{"compound": "rhombohedral BaBi2O4", "space_group": "R-3m", "system": "freestanding sheet, 1L nanosheet", "method": "rVV10", "mean electron effective mass [m_e]": 2.31}
{"compound": "monoclinic Hf2S8SnTi", "space_group": "C2/m", "method": "r2SCAN+D3(BJ)", "remark": "doubtful", "mean electron effective mass [m_e]": 0.62}
{"compound": "Pb5S2I6", "space_group": "C2/m", "system": "sheet, 2 layers", "method": "r2SCAN+rVV10", "mean electron effective mass [m_e]": 0.39}
{"compound": "tetragonal Ag3Cl4Li", "space_group": "I-42m", "method": "DFT (r2SCAN)", "mean electron effective mass [m_e]": 0.39}
{"compound": "LiCdInTeSe2", "space_group": "P1", "method": "DFT (r2SCAN)", "mean electron effective mass [m_e]": 0.17}
{"compound": "MgCd2HgTe4", "space_group": "I-4", "method": "hybrid DFT (HSE06)", "mean electron effective mass [m_e]": 0.11}
{"compound": "monoclinic CaF12Sb2", "space_group": "C2", "method": "rVV10", "mean electron effective mass [m_e]": 0.85}
{"compound": "monoclinic Mo2S2SeTe", "space_group": "C2/m", "system": "freestanding sheet, 3-layer-thick film", "method": "rVV10", "mean electron effective mass [m_e]": 0.63}